Calculated properties

Pt2Ni3B2 [C2/m], at p = 1.5 GPa | LDA (VWN) | density of states within about 0.2 eV of the Fermi energy: 0.483 states/eV per atom